DFT results

beta-cristobalite silica in #122, (110) face, slab thickness = 10.6 Å by r²SCAN → valence band maximum below the vacuum level 8.45 eV [measured: SiO2 (amorphous): ionisation energy = 9.4 eV]
barium zirconium sulfide (BaZrS₃) in #156, (11-20) face, slab thickness = 8.9 Å by WC → valence band maximum below the vacuum level 4.38 eV
MgSb₂Si in #33, (010) face, slab thickness = 4.5 Å by PBE+D3(BJ) → valence band maximum below the vacuum level 4.88 eV
wurtzite mercury selenide, (11-20) face, slab thickness = 6.5 Å by GGA-PBE → valence band maximum below the vacuum level 5.49 eV [measured: HgSe (F-43m): ionisation energy = 5.8 eV (photoelectric threshold)]
Ge₃Sn in #156, (11-20) face, 10.4 Å thick hydrogen-passivated film by r²SCAN → valence band maximum below the vacuum level 4.59 eV
AsGa₃P₂ in #156, (11-20) face, slab thickness = 7.9 Å by HSE06@PBE → valence band maximum below the vacuum level 5.65 eV
cubic cadmium fluoride, (111) face, slab thickness = 12.5 Å by WC → valence band maximum below the vacuum level 8.19 eV [measured: CdF2 (Fm-3m): ionisation energy = 11.7 eV (photoemission threshold, Ar-sputtered and annealed surface, UPS)]
MoSeTe in P-3m1, sheet, 4 layers by LDA → valence band maximum below the vacuum level 4.37 eV